{"compound": "orthorhombic ordered Rb₀.₅Li₀.₅LuO₂", "space_group": "Cmcm", "method": "r²SCAN", "minimum Li–O interatomic distance [Å]": 1.90, "minimum Lu–O interatomic distance [Å]": 2.19, "minimum Rb–O interatomic distance [Å]": 2.85}
{"compound": "Sr3O(CO4)", "space_group": "I4/mcm", "method": "r²SCAN", "minimum C–O interatomic distance [Å]": 1.41, "minimum Sr–O interatomic distance [Å]": 2.50}
{"compound": "triclinic Bi₂Cl₇Na", "space_group": "P-1", "method": "r2SCAN+rVV10", "minimum Bi–Cl interatomic distance [Å]": 2.59, "minimum Na–Cl interatomic distance [Å]": 2.87}
{"compound": "cubic AgAlCl₆Fr₂", "space_group": "Fm-3m", "method": "r2SCAN+rVV10", "minimum Al–Cl interatomic distance [Å]": 2.35, "minimum Ag–Cl interatomic distance [Å]": 2.76, "minimum Fr–Cl interatomic distance [Å]": 3.62}
{"compound": "monoclinic LaMn₅O₁₅Sr₄", "space_group": "C2/m", "method": "r2SCAN+U", "minimum Mn–O interatomic distance [Å]": 1.88, "minimum La–O interatomic distance [Å]": 2.65, "minimum Sr–O interatomic distance [Å]": 2.69}
{"compound": "trigonal FeIrO₆Ti", "space_group": "P-31c", "method": "r2SCAN+U", "minimum Ir–O interatomic distance [Å]": 1.96, "minimum Ti–O interatomic distance [Å]": 1.96, "minimum Fe–O interatomic distance [Å]": 2.03}
{"compound": "tetragonal GeNb₉Pt₄", "space_group": "I4/mcm", "method": "r²SCAN", "distance between nearest germanium atoms [Å]": 2.61, "distance between nearest niobium atoms [Å]": 2.61, "distance between nearest platinum atoms [Å]": 2.61}
{"compound": "monoclinic C₈H₁₆Au₂N₈Zn", "space_group": "C2/m", "method": "r2SCAN+rVV10", "minimum N–H interatomic distance [Å]": 1.02, "minimum C–H interatomic distance [Å]": 1.09, "minimum C–N interatomic distance [Å]": 1.16, "minimum Au–C interatomic distance [Å]": 1.98, "minimum Zn–N interatomic distance [Å]": 2.13}
{"compound": "tetragonal As₅FeTi₁₀", "space_group": "I422", "method": "r²SCAN", "minimum Fe–As interatomic distance [Å]": 2.52, "distance between nearest titanium atoms [Å]": 2.52, "minimum Ti–As interatomic distance [Å]": 2.58, "minimum Ti–Fe interatomic distance [Å]": 2.60}
{"compound": "orthorhombic strontium carbide (SrC₂)", "space_group": "Immm", "method": "r²SCAN", "distance between nearest carbon atoms [Å]": 1.25, "minimum Sr–C interatomic distance [Å]": 2.79}
{"compound": "tetragonal CeN₂TeTh", "space_group": "I4mm", "method": "r²SCAN", "minimum Ce–N interatomic distance [Å]": 2.29, "minimum Th–N interatomic distance [Å]": 2.34, "minimum Th–Te interatomic distance [Å]": 3.56}
{"compound": "orthorhombic Cu₄Hf₃Si₄", "space_group": "Immm", "method": "r²SCAN", "minimum Cu–Si interatomic distance [Å]": 2.32, "minimum Hf–Si interatomic distance [Å]": 2.76}